Crystal & System & Functional & Remark & Result \\
\hline
O_i near the a-HfO$_{2}$/1L-WS$_{2}$ interface & 0.3 Å into the monolayer WS2 from interface 1, bonded to 3 Hf at charge +1, bonded to 3 Hf at charge -2 & HSE06+D3(BJ) & one site in one model; includes a wider rearrangement of the stack; the defect moves or rebonds away from this site; not converged with the cell's size; its depth differs with its charge; this method missed its lab check & effective correlation energy U (charge 0) 3.41 eV; effective correlation energy U (charge -1) -2.22 eV \\
N on O's site near the interface of amorphous SiO2 on amorphous InGaZnO4 & 6.5 Å into the amorphous InGaZnO4 from interface 1, at a site bonded to 1 Ga + 1 In + 1 Zn & DFT-HSE06 & one site in one model; includes a wider rearrangement of the stack; not converged with the cell's size; an unsure charge correction; its depth differs with its charge; this method missed its lab check & effective correlation energy U (charge +2) 0.21 eV \\
Ga-site vacancy close to the interface of Si$_{3}$N$_{4}$ on the polar Al$_{0.25}$Ga$_{0.75}$N faces & depth 5.8 Å into Al$_{0.25}$Ga$_{0.75}$N from interface 1 (metal-face Al$_{0.25}$Ga$_{0.75}$N(0001)/Si$_{3}$N$_{4}$ interface), bonded to 4 N & TASK & one site in one model; the defect moves or rebonds away from this site; the same calculation in HSE06 missed its lab check & effective correlation energy U (charge +3) 0.60 eV; effective correlation energy U (charge +2) 0.00 eV; effective correlation energy U (charge +1) -0.72 eV; effective correlation energy U (charge 0) 1.17 eV \\
interstitial O atom in the vicinity of the a-ZrO$_{2}$/a-Al$_{2}$O$_{3}$ interface & interface 2, depth 2.6 Å into a-Al$_{2}$O$_{3}$, CN(Al) = 2 and CN(O) = 1 for charge +2, CN(Al) = 3 for charge -2 & TASK & one site in one model; the defect moves or rebonds away from this site; not converged with the cell's size; its depth differs with its charge; the same calculation in HSE06 missed its lab check & effective correlation energy U (charge -1) -0.10 eV \\
V_O defect in the interface region of GeO$_{2}$ on Ge(001) & d = 4.8 Å from interface 1 into a-GeO$_{2}$, local coordination 2 × Ge & TASK & one site in one model; not converged with the cell's size; the same calculation in HSE06 missed its lab check & effective correlation energy U (charge +1) 1.07 eV \\
V_In near the Al$_{2}$O$_{3}$/In$_{0.5}$Ga$_{0.5}$As(001) interface (As-terminated In$_{0.5}$Ga$_{0.5}$As) & 2.3 Å toward the In$_{0.5}$Ga$_{0.5}$As interior from interface 2, at the lower, As-terminated (001) face of In$_{0.5}$Ga$_{0.5}$As against Al$_{2}$O$_{3}$, 4 As neighbour shell & HISS & one site in one model; the defect moves or rebonds away from this site; includes a wider rearrangement of the stack; the same calculation in HSE06 missed its lab check & effective correlation energy U (charge -1) -0.66 eV; effective correlation energy U (charge -2) 1.15 eV \\
interstitial O atom in the vicinity of the a-HfO$_{2}$/a-InGaZn$_{4}$O$_{7}$ interface & 5.1 Å deep in a-InGaZn$_{4}$O$_{7}$ from interface 2, coordination 2 Ga + 2 Zn (q = 0), 2 Ga + 2 Zn (q = -2) & DFT-r2SCAN & one site in one model; the defect moves or rebonds away from this site; the same calculation in HSE06 missed its lab check & effective correlation energy U (charge -1) -0.26 eV \\
H_i near Al$_{2}$O$_{3}$/In-terminated InP(001) & 0.7 Å into the amorphous Al2O3 from interface 2, the lower cation-terminated (001) face of InP against Al2O3, bonded to 1 O at charge +1, bonded to 1 In at charge -1 & DFT-r2SCAN & one site in one model; includes a wider rearrangement of the stack; the H stays a proton, with its electrons on the stack's own atoms; its depth differs with its charge; the same calculation in HSE06 missed its lab check & effective correlation energy U (charge 0) -1.47 eV \\
interstitial O near the interface of Al2SiO5 on GaN(0001) & 5.4 Å into the GaN from interface 2, the N face, (000-1), of GaN against Al2SiO5, bonded to 4 Ga at charge +2, bonded to 3 Ga at charge -2 & DFT-r2SCAN & one site in one model; the same calculation in HSE06 missed its lab check & effective correlation energy U (charge -1) -1.11 eV \\
interstitial O in amorphous In-Zn oxide (In:Zn = 1:3) & at a site where it rests at charge 0 as a peroxide ion, with O bonded to Zn at 1.98 Å, Zn at 2.00 Å, and O bonded to Zn at 1.99 Å, In at 2.14 Å & DFT-HSE06 & a learned potential made the glass; not checked against measurements, and a related check on crystals missed; a single hole may be bound too weakly; one site in one model; includes a lasting rearrangement of the glass & effective correlation energy U -1.06 eV \\
C on Si's site near the interface of nitrided SiO2 on the polar faces of 4H-SiC & 1.1 Å into the 4H-SiC from interface 2, the C face, (000-1), of 4H-SiC against nitrided SiO2, at a site bonded to 2 C + 2 N & TASK & one site in one model; includes a wider rearrangement of the stack; its rebonding leaves an atom further out short of a bond; the same calculation in HSE06 missed its lab check & effective correlation energy U (charge 0) 0.85 eV \\
a Si vacancy near the interface of SiO2 on Si(111) & 8.0 Å into the Si from interface 1, at a site bonded to 4 Si & TASK & one site in one model; a nearby site is lower; a lower state of another sort isn't counted; the same calculation in HSE06 missed its lab check & effective correlation energy U (charge 0) 1.01 eV; effective correlation energy U (charge -1) -0.03 eV \\
a Ga vacancy near the interface of pseudomorphic Al0.5Ga0.5N on GaN(0001) & 6.0 Å into the Al0.5Ga0.5N from interface 2, the N face, (000-1), of GaN against Al0.5Ga0.5N, at a site bonded to 4 N & DFT-HSE06 & one site in one model; the defect moves or rebonds away from this site; not converged with the cell's size; this method missed its lab check & effective correlation energy U (charge +3) 1.00 eV \\
interstitial H near the interface of pseudomorphic Si on Si0.75Ge0.25(001) & 4.1 Å into the Si0.75Ge0.25 from interface 1, bonded to 2 Si at charge +1, bonded to 1 Si at charge -1 & DFT-HSE06 & one site in one model; this method missed its lab check & effective correlation energy U (charge 0) -0.38 eV \\
an As vacancy near the interface of Al2O3 on Ga-terminated GaAs(001) & 1.7 Å into the GaAs from interface 1, the upper cation-terminated (001) face of GaAs against Al2O3, at a site bonded to 4 Ga & DFT-HSE06 & one site in one model; the defect moves or rebonds away from this site; includes a wider rearrangement of the stack; not converged with the cell's size; this method missed its lab check & effective correlation energy U (charge -1) 0.59 eV; effective correlation energy U (charge -2) -0.90 eV \\
silicon vacancy near the interface between SiO$_{2}$ and Si$_{0.75}$Ge$_{0.25}$(110) strained to the Si lattice & in the Si$_{0.75}$Ge$_{0.25}$, 2.6 Å away from interface 2, site bonded to 2 germanium and 2 silicon atoms & TASK & one site in one model; includes a wider rearrangement of the stack; the same calculation in HSE06 missed its lab check & effective correlation energy U (charge -1) 0.58 eV \\
Ga-vacancy defect near the interface of a pseudomorphically strained Al$_{0.25}$Ga$_{0.75}$N epilayer on GaN(0001) & 1.0 Å into the GaN from interface 1 (Ga-face (0001) GaN against Al$_{0.25}$Ga$_{0.75}$N), site bonded to 4 N & HISS & one site in one model; a broken-symmetry spin state; the same calculation in HSE06 missed its lab check & effective correlation energy U (charge 0) 0.40 eV \\
a-La$_{2}$O$_{3}$/a-HfO$_{2}$ interface with a nearby oxygen vacancy & d = 2.3 Å from interface 1 into a-HfO$_{2}$, local coordination 3 × Hf & DFT-HSE06 & one site in one model; not converged with the cell's size; a lower structure may be missing; this method missed its lab check & effective correlation energy U (charge +1) 0.32 eV \\
an N vacancy near the interface of Al2O3 on Al0.25Ga0.75N(0001) & 6.1 Å into the Al0.25Ga0.75N from interface 2, the N face, (000-1), of Al0.25Ga0.75N against Al2O3, at a site bonded to 1 Al + 3 Ga & DFT-r2SCAN & one site in one model; the same calculation in HSE06 missed its lab check & effective correlation energy U (charge +2) -0.12 eV; effective correlation energy U (charge +1) 2.56 eV \\
Si vacancy near the Si$_{4}$O$_{5}$N$_{2}$/Si(001) interface & 5.1 Å from interface 1 into the Si, bonded to 4 Si atoms & DFT-r2SCAN & one site in one model; a nearby site is lower; a lower state of another sort isn't counted; the same calculation in HSE06 missed its lab check & effective correlation energy U (charge -1) 0.15 eV \\
interstitial O in amorphous InGaZnO4 & at a site where it rests at charge 0 as a peroxide ion, with O bonded to Ga at 1.86 Å, Ga at 2.25 Å, and O bonded to Zn at 1.92 Å & DD-PBE0 & a learned potential made the glass; not checked against measurements, and a related check on crystals missed; a single hole may be bound too weakly; one site in one model; includes a lasting rearrangement of the glass & effective correlation energy U -0.19 eV \\
interstitial H near the Si$_{2}$N$_{2}$O/Si(001) interface & 0.8 Å deep in the amorphous Si$_{2}$N$_{2}$O measured from interface #1, number of Si bonds 1 for charge +1 e and 1 for charge -1 e & HISS & one site in one model; includes a wider rearrangement of the stack; the same calculation in HSE06 missed its lab check & effective correlation energy U (charge 0) 0.28 eV \\
N_O in amorphous In-Ga-Zn-O (In:Ga:Zn = 2:1:3) & taking the place of an O originally bonded to Ga 1.86 Å, Zn 1.95 Å, Ga 1.95 Å & DFT-HSE06 & a learned potential made the glass; not checked against measurements, and a related check on crystals missed; a single hole may be bound too weakly; one site in one model & effective correlation energy U -1.06 eV \\
O$_{2}$ interstitial in amorphous In-Ga oxide with a cation ratio of In:Ga = 3:1 & mean over sites next to voids & DFT-HSE06 & a learned potential made the glass; not checked against measurements, and a related check on crystals missed & effective correlation energy U 0.32 eV \\